Simulation summary

formula	symmetry	system	theory	remark	result
trigonal Mg4CdTe5	P3m1	conduction electrons	HSE06 + SOC	-	Seebeck coefficient at 300 K (doping 1e+18 per cm³) -295 μV/K; Seebeck coefficient at 300 K (doping 1e+19 per cm³) -108 μV/K; Seebeck coefficient at 300 K (doping 1e+20 per cm³) -21 μV/K
triclinic C16H20FeN14S2	P-1	holes	HSE06 + SOC	The holes are so heavy that they may hop rather than move in bands, which the calculation assumes	Seebeck coefficient at 300 K (doping 1e+21 per cm³) 118 μV/K
SnSb2Te4	R-3m	electrons	r2SCAN + SOC	The undoped crystal's own electrons and holes change the coefficient by 10 μV/K or more up to 10¹⁸ per cm³ at 300 K, up to 10¹⁹ at 600 K and up to 10²⁰ at 900 K, and the second set's often at heavier doping and lower temperature too. Those values, of which some even have their sign reversed, hang on the gap, and on giving electrons and holes the same relaxation time. r2SCAN usually makes a gap too narrow. HSE06 gives these bands a gap of 0.12 eV	Seebeck coefficient at 300 K (doping 1e+18 per cm³) -141 μV/K; Seebeck coefficient at 300 K (doping 1e+19 per cm³) -132 μV/K; Seebeck coefficient at 300 K (doping 1e+20 per cm³) -54 μV/K
orthorhombic SrIn2Se2S2	Cccm	conduction electrons	HSE06 + SOC	-	Seebeck coefficient at 300 K (doping 1e+21 per cm³) -29 μV/K
C4H2KN3O	P21/c	electrons	r2SCAN + SOC	The electrons are so heavy that they may hop rather than move in bands, which the calculation assumes	Seebeck coefficient at 300 K (doping 1e+18 per cm³) -725 μV/K; Seebeck coefficient at 300 K (doping 1e+19 per cm³) -527 μV/K; Seebeck coefficient at 300 K (doping 1e+20 per cm³) -330 μV/K; Seebeck coefficient at 300 K (doping 1e+21 per cm³) -138 μV/K
AgCu2VSe4	P-42m	electrons	HSE06 + SOC	-	Seebeck coefficient at 300 K (doping 1e+18 per cm³) -668 μV/K; Seebeck coefficient at 300 K (doping 1e+19 per cm³) -470 μV/K; Seebeck coefficient at 300 K (doping 1e+20 per cm³) -281 μV/K; Seebeck coefficient at 300 K (doping 1e+21 per cm³) -124 μV/K
SrCuSb	P63/mmc	electrons	r2SCAN + SOC	The undoped crystal's own electrons and holes change the coefficient by 10 μV/K or more up to 10²⁰ per cm³ at 300 K, up to 10²⁰ at 600 K and up to 10²¹ at 900 K, and the second set's often at heavier doping and lower temperature too. Those values, of which some even have their sign reversed, hang on the overlap, and on giving electrons and holes the same relaxation time. r2SCAN can close a real gap. HSE06 gives these bands a gap of 0.23 eV	Seebeck coefficient at 300 K (doping 1e+18 per cm³) -3 μV/K
monoclinic In2HfS3	P21/m	holes	r2SCAN + SOC	The undoped crystal's own electrons and holes change the coefficient by 10 μV/K or more up to 10¹⁹ per cm³ at 300 K, up to 10²⁰ at 600 K and up to 10²⁰ at 900 K, and the second set's often at heavier doping and lower temperature too. Those values, of which some even have their sign reversed, hang on the gap, and on giving electrons and holes the same relaxation time. r2SCAN usually makes a gap too narrow. HSE06 gives these bands a gap of 0.11 eV	Seebeck coefficient at 300 K (doping 1e+18 per cm³) 8 μV/K